Calculated properties

| Compound | System | Method | Remark | Result |
|---|---|---|---|---|
| Mo(110), with half a layer of O in threefold hollows (2×1) | surface Mo atom (bonded to O and 10 Mo, and to 2 Si of the adsorbate; 1.0 Å below the adsorbate-free surface's top heavy atom) beside intact adsorbed Si2H6, coverage 0.89 per nm² | RPBE ΔSCF on r2SCAN+rVV10 geometries | its lab check passed, but had no case like this; partly dissociated, with a bond stretched by over 18% | E_B(Mo 3d5/2) (E_F = 0, calibrated to one experimental line) 227.96 eV; ΔE_B(Mo 3d5/2) relative to the substrate line 0.06 eV |
| an O vacancy near the interface of amorphous SiO2 on amorphous InGaZnO4 (model 2) | 1.3 Å into the amorphous InGaZnO4 from interface 2, at a site bonded to 2 In + 1 Zn, Fermi level at the VBM of amorphous InGaZnO4, against O2 molecules | r2SCAN | one site in one model; a lower structure may be missing; not checked against measurements | E^f (q = +2) -0.16 eV |